ordered Ge0.25Sn0.75O2 (Pmmm) was studied in PBE, where its calculated VBM–CBM gap equals 0.45 eV.